Computed values

According to r2SCAN, CaNi5Si3 (space group P4/mmm) has a volume of 13.0 Å³/atom.